DFT results

crystal & symmetry & method & remark & energy relative to the P3121 phase [meV/atom] \\
\hline
trigonal Te & - & PBE+D2 & - & 0.00 \\
zinc-blende HgSe & - & DFT (PBEsol) & - & -93.84 \\
trigonal Se & - & r2SCAN+D3(BJ) & doubtful: it includes the strain energy of another functional's geometry & -0.06 \\
HgTe & P3221 & DFT (PBE) & - & -0.12 \\
CrVO4-type FePO$_{4}$ & - & DFT (LDA) & doubtful: it includes the strain energy of another functional's geometry & -92.60 \\
SiO2 & P6222 & PET-OMAD-S (machine-learned potential) & - & 8.83 \\